DFT results

Mg2VI6 (C2/m), sheet, 1 layer | HSE12 | ionisation energy 6.85 eV
tetragonal V8Sn (I4/mmm), (101) face, 11.5 Å thick | DFT (r2SCAN) | surface energy 2.34 J/m2
rhombohedral Y4Zn3Sn (R-3m), substitutional Ca on the Y site (Ca(Y)) (next to 1 Sn, 6 Y and 7 Zn), on 1 of 16 sublattice sites | DFT (r2SCAN) | substitution energy 0.30 eV
orthorhombic Hf2TiRh2NiAl3 (Amm2), neutral Al on the Rh site (Al(Rh)), 27-atom host supercell | hybrid DFT (HSE06) | density of electronic states g(E) within roughly 0.4 eV on either side of the Fermi level 0.259 states/eV per atom
Y2CoAl4Ge2, (001)-cut slab, roughly 10 angstroms thick, using the ordered phase's crystallographic axes | DFT-LDA (remark: doubtful) | density of electronic states g(E) within roughly 0.2 eV on either side of the Fermi level 0.625 states/eV per atom
SrHfO3 (Cmcm) | hybrid DFT (HSE06) | computed largest energy gap near the Fermi level 5.528 eV | computed energy gap between occupied and unoccupied states 5.528 eV; vs experiment: SrHfO3 (cubic perovskite, Pm-3m): band gap 6.1 eV
orthorhombic barium titanate (C222_1), substitutional S on the O site (S(O)) (site 3 of 5), on 1 of 18 sublattice sites | MACE-MPA-0 (machine-learned potential) (remark: doubtful) | substitution energy 3.44 eV
rhombohedral Sr2PdZn (R3m) | r2SCAN+SOC (remark: doubtful) | average band velocity magnitude at E_F 4.733 10⁵ m/s